reaction Co(iPr-amd)* → Co(CH3CH(CH3)NC(CH2)NCH(CH3)CH3)* + H* on Co/Si-terminated CoSi2(110), iPr-amd: N,N'-diisopropylacetamidinate by r2SCAN+rVV10//rev-vdW-DF2 (remark: this method puts whole depositions too far uphill) -> surface reaction energy ΔE, each adsorbate in its own cell 0.34 eV